intermetallic Y$_{3}$ZnGa$_{2}$ [P$\bar{3}$m1], neutral Y antisite on the Zn site (Y$_{\mathrm{Zn}}$), 36-atom cell, chemical potentials of the pure elements / GGA-PBEsol / E$_{form}$: 1.60 eV
intermetallic Mg$_{2}$Pd$_{9}$In [P4/mmm], neutral Mg vacancy (V$_{\mathrm{Mg}}$), 24-atom cell, chemical potentials of the pure elements / HSE (remark: doubtful: it includes the strain energy of another functional's geometry) / E$_{form}$: 3.63 eV